Simulation summary

formula & case & method & remark & result \\
\hline
am-InGaZnO4 & O atom (bonded to 1 In and 3 Zn; 3.18 Å from the defect) at interstitial H (charge +1; as a hydroxyl; nearest metals Zn at 2.3 Å, Ga at 2.4 Å, Zn at 2.8 Å, In at 3.0 Å and Ga at 3.1 Å) & DFT-r2SCAN & not checked against measurements; a learned potential made the glass; the structure isn't a minimum in HSE06; includes a lasting rearrangement of the glass; without the cell's charged background, about 0.2 eV higher per unit of positive charge; with the core hole its sign may differ & initial-state O 1s core-level binding energy shift relative to the O average in the defect-free film 0.32 eV; O 1s binding energy shift in the initial-state approximation, relative to the same atom without the defect 0.17 eV \\
originally bare (010) face of alpha-MoO3 after uptake of 3.1 HF molecules per square nanometer & 1.29 nm² slab cell & rev-vdW-DF2//r2SCAN+rVV10 & the slab may be too thin & surface-modification-induced change in vacuum level relative to the electrostatic potential at the slab center 0.04 eV \\
Co(0001) with 1.2×10¹⁴ cm⁻² Cl adsorbed on the terrace & etch step *CoCl + *Cl → CoCl2(g) (the Co is an adatom, and takes Cl from the terrace), 0.84 nm² slab cell & rev-vdW-DF2//r2SCAN+rVV10 & not checked against measurements; the open-shell product is less sure & net reaction energy after product desorption 3.30 eV; ΔE_des of the gaseous product 3.23 eV \\
gaseous RhCl2(NH2) & name: amidodichlororhodium & r2SCAN-D4//ωB97X-D3(BJ) & not checked against measurements & anion vertical detachment energy 2.98 eV \\